DFT results

1. AgW2 (Cmmm): r²SCAN D(E) averaged from about 0.2 eV below to about 0.2 eV above EF 0.433 states/eV per atom